Simulation summary

Crystal	Symmetry	System	Method	Remark	Result
CeCr<sub>2</sub>CSi<sub>2</sub>	P4/mmm	neutral Cr vacancy (V<sub>Cr</sub>), 24-atom cell, from the pure elements	MACE-MPA-0 (machine-learned potential)	-	defect formation energy 2.69 eV
Cs<sub>2</sub>NaAuF<sub>6</sub>	I4/mmm	-	r²SCAN	-	lattice constant a 6.053 Å; lattice constant c 9.916 Å
Sr<sub>4</sub>HgPb<sub>2</sub>	R-3m	-	GGA-PBEsol	-	lowest optical phonon at the zone centre (negative if imaginary) 36.91 cm⁻¹
Ca<sub>2</sub>HgBr<sub>6</sub>	C2/m	neutral native Br interstitial (Br<sub>i</sub>), 27-atom cell, from the pure elements	rVV10	doubtful	defect formation energy 0.89 eV
Ga<sub>4</sub>Al<sub>3</sub>N<sub>7</sub>	Cm	neutral N vacancy (V<sub>N</sub>) (site 5 of 7), 28-atom cell, from the pure elements	r²SCAN	-	defect formation energy 4.59 eV
Au3VSe4	P-43m	Cl substituting for Se, 1 in 16	GGA-PBEsol	-	net spin moment of the cell 1 μB; largest spin moment on one atom 0.996 μB
Si<sub>5</sub>C	Cmc2<sub>1</sub>	O substituting for C (O<sub>C</sub>), 1 in 6	GGA-PBEsol	-	density of states within about 0.4 eV of the Fermi level 0.126 states/eV per atom
TiNb<sub>2</sub>Mo<sub>3</sub>	Cmm2	-	WC	-	density of states within about 0.4 eV of the Fermi level 0.967 states/eV per atom
Ag<sub>2</sub>SnSe<sub>2</sub>Te	Cm	Bi substituting for Te (Bi<sub>Te</sub>), 1 in 6	vdW-DF2	doubtful: it includes the strain energy of another functional's geometry	substitution energy 0.64 eV
Mg<sub>4</sub>Ta<sub>3</sub>MnN<sub>8</sub>	R-3m	neutral Mg vacancy (V<sub>Mg</sub>) (site 2 of 2), 32-atom cell, from the pure elements	HSE	doubtful: it includes the strain energy of another functional's geometry	defect formation energy 1.81 eV
MgAu6Zn5	C2/m	neutral N interstitial, 24-atom cell	GGA-PBEsol	-	density of states within about 0.4 eV of the Fermi level 0.250 states/eV per atom
Ti<sub>2</sub>IrRhCo<sub>2</sub>Al<sub>2</sub>	P-4m2	Hf substituting for Ti (Hf<sub>Ti</sub>), 1 in 8	GGA-PBEsol	-	substitution energy 0.25 eV